MACE-MPA-0+D3(BJ) (machine-learned potential) gives monoclinic HgScAlSe2Te2 [C2] (remark: without LO-TO splitting) a maximum zone-center phonon frequency (no LO-TO splitting) of 307 cm⁻¹. GGA-PBEsol predicts that rhombohedral In2Ga2NSb3 [R-3m] (remark: without LO-TO splitting) has a maximum zone-center phonon frequency (no LO-TO splitting) of 164 cm⁻¹. GGA-PBEsol predicts that hexagonal CaAuBi [P63/mmc] (remark: without LO-TO splitting) has a maximum zone-center phonon frequency (no LO-TO splitting) of 184 cm⁻¹. PET-OMat-S (machine-learned potential) gives monoclinic Li2MgSiS2Te2 [C2] (remark: without LO-TO splitting) a maximum zone-center phonon frequency (no LO-TO splitting) of 483 cm⁻¹. PET-OMAD-S (machine-learned potential) predicts that monoclinic HfMo3N4 [C2/m] (remark: without LO-TO splitting) has a maximum zone-center phonon frequency (no LO-TO splitting) of 620 cm⁻¹. SevenNet-0 (machine-learned potential) predicts that Hf2Zr3N5 [I4/mmm] (remark: without LO-TO splitting) has a maximum zone-center phonon frequency (no LO-TO splitting) of 440 cm⁻¹. GGA-PBEsol gives In2GaSbN4 [Amm2] (remark: without LO-TO splitting) a maximum zone-center phonon frequency (no LO-TO splitting) of 629 cm⁻¹. MACE-MPA-0 (machine-learned potential) gives orthorhombic Zn2GaSn [Pmma] (remark: without LO-TO splitting) a maximum zone-center phonon frequency (no LO-TO splitting) of 141 cm⁻¹.